r²SCAN run on MoPt2SiGe2 (Pmc2_1), neutral Ge vacancy (V_{Ge}) (next to 2 Ge, 1 Mo and 5 Pt), 24-atom cell finished: density of electronic states g(E) within roughly 0.4 eV on either side of the Fermi level = 0.304 states/eV per atom
GGA-PBEsol run on BaCaPtAl (R3m), substitutional Au on the Pt site (Au_{Pt}), 14.3% Au finished: density of electronic states g(E) within roughly 0.4 eV on either side of the Fermi level = 0.892 states/eV per atom
HSE run on HfTi3Cr2Si4 (Amm2) finished: density of electronic states g(E) within roughly 0.4 eV on either side of the Fermi level = 0.318 states/eV per atom
rev-vdW-DF2 run on TiNbCAs (P-3m1), neutral C-on-Ti antisite, 32-atom cell finished: density of electronic states g(E) within roughly 0.4 eV on either side of the Fermi level = 0.413 states/eV per atom
WC run on Sc8C3N (R-3m) finished: density of electronic states g(E) within roughly 0.4 eV on either side of the Fermi level = 0.750 states/eV per atom
HSE run on W (Pm-3n), Na substituting for W (14-fold site), 1 in 32 finished: density of electronic states g(E) within roughly 0.4 eV on either side of the Fermi level = 0.335 states/eV per atom
r²SCAN run on Pd2Ni5 (R-3m), substitutional Co on the Ni site (Co_{Ni}) (site 1 of 3), 20% Co finished: density of electronic states g(E) within roughly 0.4 eV on either side of the Fermi level = 1.080 states/eV per atom, DOS spin polarization near EF = -71.07 %, net spin magnetic moment per cell = 5.399 μB, largest single-site spin moment (m_max) = 2.017 μB
HSE run on Ca2ScPd3As4 (P-4m2), neutral As vacancy (site 2 of 3), 40-atom cell finished: density of electronic states g(E) within roughly 0.4 eV on either side of the Fermi level = 0.284 states/eV per atom
HSE run on Ta6VFe (I4/mmm), neutral Ta-on-Fe antisite, 32-atom cell finished: density of electronic states g(E) within roughly 0.4 eV on either side of the Fermi level = 0.884 states/eV per atom
GGA-PBEsol run on BaPt2As2 (I4/mmm), neutral H interstitial, 25-atom cell finished: density of electronic states g(E) within roughly 0.4 eV on either side of the Fermi level = 0.445 states/eV per atom
HSEsol run on Au3In2Sb (Cmcm) finished: density of electronic states g(E) within roughly 0.4 eV on either side of the Fermi level = 0.310 states/eV per atom
GGA-PBEsol run on Ti12CuNi3 (I4/mmm) finished: density of electronic states g(E) within roughly 0.4 eV on either side of the Fermi level = 1.135 states/eV per atom, isotropic shear modulus μ (Hill approximation) = 52.08 GPa, Hill-averaged Young's modulus = 138.7 GPa, highest Γ-point phonon frequency of the simulation cell = 292.5 cm-1, ΔH_mix relative to Ti3Cu (P4/mmm) and Ti3Ni (P4/mmm) = 7.552 meV atom⁻¹, Poisson's ratio (Hill) = 0.332
r²SCAN+D3(BJ) run on W2V2S5Se3 (P3m1), neutral V vacancy (next to 6 S), 36-atom cell finished: density of electronic states g(E) within roughly 0.4 eV on either side of the Fermi level = 0.169 states/eV per atom, largest single-site spin moment (m_max) = 0.978 μB
r²SCAN+SOC run on Ag4BiSb (F-43m), neutral N interstitial defect (N_{i}), 24-atom cell finished: density of electronic states g(E) within roughly 0.4 eV on either side of the Fermi level = 0.339 states/eV per atom
HSE run on Pt5Zn3 (Cmmm), substitutional Hg on the Zn site (Hg_{Zn}) (next to 8 Pt and 4 Zn), 16.7% Hg finished: density of electronic states g(E) within roughly 0.4 eV on either side of the Fermi level = 0.411 states/eV per atom
GGA-PBEsol run on CrRh2Se4 (P-1), neutral Se vacancy (V_{Se}) (4-fold site), 28-atom cell finished: density of electronic states g(E) within roughly 0.4 eV on either side of the Fermi level = 0.580 states/eV per atom, DOS spin polarization near EF = 3.82 %, net spin magnetic moment per cell = 0.177 μB, largest single-site spin moment (m_max) = 2.771 μB
r²SCAN run on Y8CTe4Se3 (R-3m), neutral Y vacancy (V_{Y}) (13-fold site), 32-atom cell finished: density of electronic states g(E) within roughly 0.4 eV on either side of the Fermi level = 0.318 states/eV per atom
BEEF-vdW run on Sr2NbO4 (I4/mmm) finished: density of electronic states g(E) within roughly 0.4 eV on either side of the Fermi level = 0.368 states/eV per atom
optB88-vdW run on Al2AsSb (Cm) finished: density of electronic states g(E) within roughly 0.4 eV on either side of the Fermi level = 0.308 states/eV per atom
GGA-PBEsol run on LaNi4Cu (F-43m), substitutional Ag on the Cu site (Ag_{Cu}), 1 in 4 finished: density of electronic states g(E) within roughly 0.4 eV on either side of the Fermi level = 1.020 states/eV per atom
LDA run on HfPt5Al (P4/mmm), substitutional Pd on the Pt site (Pd_{Pt}) (11-fold site), 1 in 20 finished: density of electronic states g(E) within roughly 0.4 eV on either side of the Fermi level = 0.366 states/eV per atom
r²SCAN+D3(BJ)-ATM run on Hf7ZrN8 (P-1) finished: density of electronic states g(E) within roughly 0.4 eV on either side of the Fermi level = 0.306 states/eV per atom
AM05 run on CuIn (P4/mmm) finished: density of electronic states g(E) within roughly 0.4 eV on either side of the Fermi level = 0.339 states/eV per atom
GGA-PBEsol run on IrCo2Ni (I-4m2), neutral Co vacancy (site 1 of 2), 32-atom cell finished: density of electronic states g(E) within roughly 0.4 eV on either side of the Fermi level = 1.455 states/eV per atom, DOS spin polarization near EF = -17.15 %, net spin magnetic moment per cell = 30.91 μB, largest single-site spin moment (m_max) = 1.614 μB
HSE run on MgNi3 (P-4m2), neutral Mg-on-Ni antisite (Mg_{Ni}) (16-fold site), 24-atom cell finished: density of electronic states g(E) within roughly 0.4 eV on either side of the Fermi level = 0.608 states/eV per atom
r²SCAN run on Y8AsP3Te4 (R-3m) finished: density of electronic states g(E) within roughly 0.4 eV on either side of the Fermi level = 0.347 states/eV per atom
HSE12s run on manganese aluminum (MnAl) (Pm-3m), substitutional Ni on the Mn site (Ni_{Mn}), 1 in 16 finished: density of electronic states g(E) within roughly 0.4 eV on either side of the Fermi level = 0.287 states/eV per atom, DOS spin polarization near EF = -38.53 %, net spin magnetic moment per cell = 57.04 μB, largest single-site spin moment (m_max) = 4.198 μB
r²SCAN run on palladium silicide (Pd2Si) (P31m), substitutional Ga on the Si site (Ga_{Si}) (site 2 of 2), 1 in 9 finished: density of electronic states g(E) within roughly 0.4 eV on either side of the Fermi level = 0.245 states/eV per atom
BEEF-vdW run on Ti3Ni4 (R-3), substitutional Bi on the Ti site (Bi_{Ti}), 1 in 12 (remark: doubtful: the cells may differ in a second way, such as a distortion that only some of them made, so their differences needn't come from the stated change) finished: density of electronic states g(E) within roughly 0.4 eV on either side of the Fermi level = 0.796 states/eV per atom
r²SCAN run on Ni2Cu4Al9 (P-3m1), Fe substituting for Ni, 1 in 6 finished: density of electronic states g(E) within roughly 0.4 eV on either side of the Fermi level = 0.207 states/eV per atom
optPBE-vdW run on V2Co2RhPt (Pm) finished: density of electronic states g(E) within roughly 0.4 eV on either side of the Fermi level = 1.138 states/eV per atom, ΔH_mix relative to V2Rh3Pt (Cmmm) and V2Co3Pt (Cmmm) = 3.327 meV atom⁻¹
r²SCAN+D3(BJ) run on AgAl6 (R-3m), neutral Al vacancy (V_{Al}) (site 3 of 3), 28-atom cell finished: density of electronic states g(E) within roughly 0.4 eV on either side of the Fermi level = 0.335 states/eV per atom